Calculated properties

We ran LDA on Sr4TeO3 in Pm-3m, no. 221 (remark: doubtful: the cell and its end members may not have kept one structure) and found that its energy relative to the composition-weighted average of SrO and SrTe in their Fm-3m forms is 634.3 meV per atom.